First-principles data

PBE+D3(BJ) run on SnSSe (P3m1), ordered P3m1 structure with 20% unlike-atom pairs finished: heat of formation = -0.45 eV atom⁻¹
LDA run on MgSn7O8 (I4mm) finished: heat of formation = -1.67 eV atom⁻¹
PBE+D3(BJ) run on ordered W0.5Mo0.5Se2 (Pmn2_1) finished: heat of formation = -0.51 eV atom⁻¹
r2SCAN run on LiCuI2 (Pmn2_1) (remark: doubtful: it includes the strain energy of another functional's geometry) finished: heat of formation = -0.89 eV atom⁻¹
PBE run on RbNiFeAs2 (I-4m2) finished: heat of formation = -0.36 eV atom⁻¹
LDA run on Sn3N4 (P31c) (remark: doubtful: it includes the strain energy of another functional's geometry) finished: heat of formation = 0.03 eV atom⁻¹
MACE-MPA-0 (machine-learned potential) run on Ba4HfSnNb2O12 (P4/mmm) finished: heat of formation = -2.91 eV atom⁻¹
r2SCAN run on Cd5ZnO6 (Amm2) finished: heat of formation = -1.24 eV atom⁻¹
r2SCAN run on ordered Sn0.5Ge2.5C (P3m1) (remark: doubtful: it includes the strain energy of another functional's geometry) finished: heat of formation = 1.10 eV atom⁻¹
PBEsol run on ordered Sn0.5Si0.5O2 (F-43m) finished: heat of formation = -2.02 eV atom⁻¹
PBEsol run on TaMnAl10 (P312) finished: heat of formation = -0.16 eV atom⁻¹
PBEsol run on ordered In0.25Al0.75 (P6_3/mmc) (remark: doubtful: it includes the strain energy of another functional's geometry) finished: heat of formation = 0.15 eV atom⁻¹
PBEsol run on H2SnMoO6 (R-3) (remark: doubtful: it includes the strain energy of another functional's geometry) finished: heat of formation = -1.37 eV atom⁻¹
LDA run on ordered InSe0.5S0.5 (P-6m2) finished: heat of formation = -0.54 eV atom⁻¹
r2SCAN run on Al2SiO5 (Cmcm) (remark: doubtful: it includes the strain energy of another functional's geometry) finished: heat of formation = -3.14 eV atom⁻¹ [expt.: Al2SiO5 (sillimanite, Pnma): formation enthalpy -2585.8 kJ/mol (298.15 K)]
PET-OMat-S (machine-learned potential) run on Pt12ZnAl3 (P4/mmm) finished: heat of formation = -0.61 eV atom⁻¹
SevenNet-0 (machine-learned potential) run on TaReS2Se2, atomically thin sheet finished: heat of formation = -0.62 eV atom⁻¹
PBE run on Zr3Sn (Fm-3m) finished: heat of formation = -0.19 eV atom⁻¹
PBE+U run on KCoCrF6 (C2/c) finished: heat of formation = -2.85 eV atom⁻¹
SevenNet-0 (machine-learned potential) run on Pb2SbNbO6 (Amm2) finished: heat of formation = -1.68 eV atom⁻¹
PBE+U run on SrTa4V2O16 (Amm2) finished: heat of formation = -3.03 eV atom⁻¹
PET-OMAD-S+D3(BJ) (machine-learned potential) run on ordered In0.5Ga0.5Se (P3m1) finished: heat of formation = -0.45 eV atom⁻¹
r2SCAN run on PtAuIn4 (R-3m) (remark: doubtful: it includes the strain energy of another functional's geometry) finished: heat of formation = -0.46 eV atom⁻¹
r2SCAN run on IrNiGeSi (Pmn2_1) (remark: doubtful: it includes the strain energy of another functional's geometry) finished: heat of formation = -0.49 eV atom⁻¹
MACE-MPA-0 (machine-learned potential) run on SrMgTe2 (P4/mmm) finished: heat of formation = -1.19 eV atom⁻¹
PBE run on InAlO3 (R3) (remark: doubtful: it includes the strain energy of another functional's geometry) finished: heat of formation = -2.14 eV atom⁻¹
PBE+U run on Y2LuMn3O9 (P6_3cm) finished: heat of formation = -3.08 eV atom⁻¹
SevenNet-0 (machine-learned potential) run on ordered Hf0.25Zr0.75O2 (Pmm2) finished: heat of formation = -3.38 eV atom⁻¹
WC run on LaCuO3 (R-3c) (remark: doubtful: it includes the strain energy of another functional's geometry) finished: heat of formation = -2.09 eV atom⁻¹
PET-MAD-S 1.6 (machine-learned potential) run on PdCdP4 (Pc) finished: heat of formation = -0.20 eV atom⁻¹
PBEsol run on Ge2Sb2Se5 (Cm) finished: heat of formation = -0.22 eV atom⁻¹
PBEsol run on SnSi2O6 (C222) finished: heat of formation = -2.27 eV atom⁻¹